First-principles data

low-density amorphous InGaZnO4 (5.24 g/cm³), H atom (nearest O at 0.967 and 2.61 Å; its O has Zn at 1.95 Å (which has 3 O), Zn at 2.07 Å (4 O), In at 2.58 Å (5 O)) at an O vacancy holding two H (charge +1; as one H on metal and a hydroxyl; the missing O was bonded to 1 In, 1 Ga and 1 Zn; nearest metals Ga at 1.7 Å, Zn at 2.0 Å, Zn at 2.9 Å, In at 3.0 Å and In at 3.6 Å) | LAK on r2SCAN geometries (remark: not checked against measurements; a learned potential made the glass) | isotropic hyperfine coupling a_iso(¹H) 0.0 MHz | principal ¹H hyperfine coupling constant of least magnitude 0.2 MHz | principal value of A(¹H) with the second-largest magnitude 0.7 MHz | ¹H A-tensor principal value (largest by absolute value) -1.0 MHz